Simulation summary

InSbTe$_3$ (P2$_1$/m) / r²SCAN+rVV10 / 1L electron affinity: 5.06 eV / layer height h from lowest to highest nucleus: 7.24 Å / center-to-center distance between adjacent layers in the bulk: 10.37 Å / closest atomic contact between neighboring layers: 4.00 Å
Sc$_3$SiS$_2$ (103) surface (Immm), terminated by Sc$_3$SiS$_2$ over Sc$_3$SiS$_2$ / r2SCAN / surface energy: 0.74 J m⁻²
NaH$_3$Se$_2$O$_6$ (011) surface (P2$_1$/c), terminated by H over Se, O, O and H, from the bulk band edges / r2SCAN / ionization energy: 6.92 eV
IrSbS (Pbca), Br-on-S substitution, in the growth regime where the defect forms most readily / r²SCAN with HSE06 band edges (remark: further charges may be stable) / E$_{form}$ (E$_F$ at midgap): 1.59 eV
WRu7 (P-6m2), dilute Au solute / r2SCAN (remark: it replaces Ru; with a chemical potential of -0.01 eV for the replaced atom) / enthalpy of dissolution of the solute from its elemental form: 0.91 eV
Tb$_3$ONSe$_2$ (C2/m), vanadium-on-Tb substitution, Wyckoff position 4i (0.39, 0, 0.06) / HSE06 (remark: further charges may be stable; 4f levels left out) / (+2/+1) CTL above the VBM: 0.86 eV / (+2/+1) CTL below the CBM: 2.08 eV / (+1/0) CTL above the VBM: 1.67 eV / donor ionization energy (+1/0): 1.26 eV
Pd2B (Pnnm), Pd migration by the interstitial mechanism, path: the easiest / r²SCAN on a learned potential's paths / activation energy for migration: 0.19 eV
YWN2 (Pnma), (112) surface, ending in N over N and YW / r2SCAN / displacement of surface nitrogen atoms away from the middle of the slab: -0.10 Å
AgGaTeSe (Cc), F on Te's site / HSE06 / (+1/-1) CTL above the VBM: 0.97 eV / (+1/-1) CTL below the CBM: 0.32 eV
P (0001) surface (P-3m1), terminated by P over P, from the bulk band edges / r²SCAN+rVV10 / electron affinity χ: 4.75 eV
zircon ErVO$_4$ (110) surface, terminated by 2 O over ErV / r2SCAN / displacement of surface oxygen atoms away from the middle of the slab: 0.04 Å
Sr$_2$LaTa$_3$O$_{11}$ (001) surface (Immm), terminated by Sr over 2 O / r2SCAN / filled surface-state position with respect to the VB maximum: 0.14 eV / directionally averaged tensile surface stress: 0.2 N/m